DFT results

Formula & Space group & Case & Functional & Remark & Surface energy [J/m²] \\
\hline
HfO6Zr2 & P21/c, no. 14 & (31-1) facet & DFT-r2SCAN & - & 1.19 \\
Pd2Ta & Immm, no. 71 & (015) facet & DFT-r2SCAN & - & 2.32 \\
Nb3W2Si3C & P63/mcm & (10-11) surface & r2SCAN+rVV10 & - & 2.77 \\
Au11Bi6ReSb12Te6 & P-3, no. 147 & (10-11) facet & DFT-r2SCAN & - & 0.37 \\
O13Sb2Sn3Zn2 & P-1, no. 2 & (103) facet & DFT-r2SCAN & - & 1.39 \\
Cd4Hf2La3Mg4O24Ta3 & P1, no. 1 & (011) facet & DFT-r2SCAN & - & 1.31 \\
Cd21NiSe22 & P-1, no. 2 & (001) facet, NSP calculation & DFT-r2SCAN & perhaps lowered by a distortion & 0.36 \\
Ca3MgCdSb2Te2 & R3m & (10-17) surface & r2SCAN+rVV10 & - & 0.49 \\